Simulation summary

| Crystal | Space group | System | Theory | Remark | Net moment [μB/atom] | observed |
|---|---|---|---|---|---|---|
| TiCo3B2 | P6/mmm | - | HSE06 hybrid DFT | - | 0.25 | - |
| CoCrCaC2 | #119 | magnetic moments in a 120° spiral | rVV10 | - | 0.00 | - |
| Sn2HgNiU2 | #187 | - | AM05 | - | 0.76 | - |
| OsU2C2 | #139 | (001) biaxial strain, ε_∥ = +3.6%, ε_⊥ = 0 | r2SCAN meta-GGA | - | 0.43 | - |
| Ni3Fe | #123 | lattice parameters set to FePt3 values | r2SCAN meta-GGA | doubtful | 0.24 | unstrained Fe0.25Ni0.75 (Pm-3m): saturation moment per atom 1.22 μB (single crystal, 300 K, atomically ordered, volume magnetization) |
| PtCoSr3O6 | #167 | - | HSE06 hybrid DFT | - | 0.27 | - |
| Pd3Mn7 | C2/m | - | r2SCAN meta-GGA | doubtful: it relaxed to a cell whose proportions differ from the given one's by over 8% | 2.94 | - |
| SnIr2Mn | #225 | lattice parameters set to MnIr2Ga values | DFT-LDA | - | 1.15 | - |
| Fe9PdMn2 | #123 | - | DFT (PBEsol) | - | 1.84 | - |
| Co2BaGe | #194 | - | r2SCAN meta-GGA | - | 0.84 | - |
| Ag3Ni4Co | #35 | lattice parameters set to CoNi4Cu3 values | DFT (PBEsol) | - | 0.37 | - |
| IrFeMg | #74 | up-up-down-down magnetic structure | DFT-LDA | - | 0.00 | - |
| Ni9Mn2Hf | #123 | -1.5% strain applied along the [100] axis | r2SCAN+rVV10 | - | 0.93 | - |
| Cu4AgDy | #216 | under biaxial strain of -1% in the (111) plane | HSE06 hybrid DFT | doubtful: the cells may be in different spin or electronic states, so their differences needn't come from the stated change | 0.84 | unstrained Cu4AgDy (AuBe5 type, F-43m): saturation moment per atom 1.47 μB (polycrystal, 4.2 K, extrapolated to infinite field, Faraday magnetization) |
| full-Heusler FeCo2Si | - | - | DFT (PBEsol) | - | 1.29 | saturation moment per atom 1.5 μB (L2_1 Heusler) |
| Al4Cu5Co | #156 | - | r2SCAN meta-GGA | - | 0.19 | - |
| BaLaMn2S5 | P4/mmm | at 8 GPa | WC | - | 0.72 | - |
| Fe2MgSr3O9 | #164 | under biaxial strain of -4.5% in the (0001) plane | LAK | - | 0.00 | - |
| TiCaCl5 | #15 | - | HSE06 hybrid DFT | - | 0.14 | - |
| Rh2CoFe5 | #123 | - | HSE06 hybrid DFT | - | 2.38 | - |
| In3Cu2Ti3 | #189 | under biaxial strain of -0.8% in the (0001) plane | rVV10 | - | 0.07 | - |
| Pd3EuB | #221 | - | PBEsol+SOC | - | 1.33 | - |
| Mn2YGeSi | #107 | - | DFT-LDA | - | 0.65 | - |
| Cu2PtMn | #123 | 2.5 GPa | BEEF-vdW | - | 1.15 | - |